DFT results

* WSi2 [I4/mmm], Os migration by the interstitial mechanism: RPBE on r2SCAN geometries (remark: not checked against measurements; may not be converged with the cell's size) formation energy of the highest transition state for Os migration, referenced to bulk Os 8.58 eV